Calculated properties

r2SCAN meta-GGA gives YTaPt₂Sn₂ (space group I4̄2d, no. 122) a cell volume per atom of 21.8 A^3/atom.

r2SCAN meta-GGA predicts that KSr₂BiTi₄O₁₂ (space group Pmm2, no. 25) has a cell volume per atom of 12.3 A^3/atom.